Calculated properties

bare (001) surface of monoclinic HfO2, surface Hf atom (bonded to 6 O; 0.8 Å below the adsorbate-free surface's top heavy atom) beside intact adsorbed C2H4, adsorbed at a surface density of 0.95 × 10¹⁴ per cm² by r²SCAN on r²SCAN+rVV10 geometries (remark: the surface is metastable, as it has a lower form; a bond of the surface opens) → Bader charge on Hf in the ground state 2.65 e, Bader charge on Hf in the core-hole state, including the charge of the hole 2.78 e